Task: estimate the LDA result for Fe₃Co₂Mn in P-3m1, #164 (+1% biaxial strain parallel to (10-10)).
Answer: near-Fermi-level density of states (DOS, window half-width ≈ 0.2 eV) 1.118 states/eV per atom, DOS spin polarization near EF 22.06 % and largest on-site spin moment 2.596 μ_B